Simulation summary

| Compound | Symmetry | Method | Result |
|---|---|---|---|
| CuSe3Te | P-1, No. 2 | r²SCAN+rVV10 | elastic constant (C45) -4.1 GPa; elastic constant (C46) 1.3 GPa; elastic constant (C56) 6.9 GPa |
| Ag2ZnSiO4 | Pc | GW (G0W0@r²SCAN) | quasiparticle weight at valence top 0.76; quasiparticle weight at conduction bottom 0.82 |
| NNb2Zr | P4/nmm, No. 129 | r2SCAN meta-GGA | plasma frequency 4.26 eV; rms Fermi velocity 4.54 ×10⁵ m/s; resistivity times mean free path 13.2 ×10⁻¹⁶ Ω m²; lowest plasma frequency 3.46 eV; highest plasma frequency 4.60 eV; resistivity times mean free path along best axis 11.4 ×10⁻¹⁶ Ω m² |
| RbBa3BiO6 | R-3c | r²SCAN with spin–orbit coupling | valence spin splitting 0.00 meV; valence spin splitting coefficient α 0.00 eV Å; conduction spin splitting 0.00 meV; conduction spin splitting coefficient α 0.00 eV Å |
| ScAg4Sn | P6/mmm | r2SCAN meta-GGA | field gradient Vzz (Sc) -3.57 ×10²¹ V/m²; field gradient's asymmetry (Sc) 0.00; quadrupole coupling size (Sc) 19.0 MHz; highest NQR line (Sc) 4.07 MHz; field gradient Vzz (Ag) 1.76 ×10²¹ V/m²; field gradient's asymmetry (Ag) 0.00 |
| ordered Cs2AgSb0.5P0.5 | Amm2, No. 38 | r²SCAN+rVV10 | mean Bader basin volume (Cs) 38.8 Å³; mean Bader basin volume (Ag) 30.5 Å³; mean Bader basin volume (Sb) 47.0 Å³; mean Bader basin volume (P) 36.4 Å³ |
| AgBr5 | P21/m | r²SCAN+rVV10 shifted to the HSE06 gap | refractive index at long wavelengths 2.32; electronic permittivity 5.39; refractive index at 589 nm 2.73; birefringence at long wavelengths 0.941; birefringence at 589 nm 1.443; onset of direct absorption at 1 per μm 2.67 eV |
| Ag5F8K | P1, No. 1 | HSE06 hybrid DFT | calculated band gap 1.11 eV |